full-Heusler Fe₂SnV; r2SCANh (remark: in its own antiferromagnetic order); net magnetic moment μ 0.00 Bohr magnetons per atom